DFT results

## a-HfO2 with OH coverage of 6.7 nm⁻², C atom (in C4H10AlO; bonded to 3 H and C; one of 2 alike) of the adsorbed product of the step O-H* + AlMe2(OiPr) → O-AlMe(OiPr)* + CH4, areal coverage of 0.84 per square nanometer
r²SCAN ΔSCF on r²SCAN+rVV10 geometries results
remark: its lab check passed, but had no case like this; one small patch, and a learned potential made the glass; the product may have lower forms
binding energy E_b of the carbon 1s level with respect to the vacuum level of the surface without adsorbates (calibrated to one measured line): 289.68 eV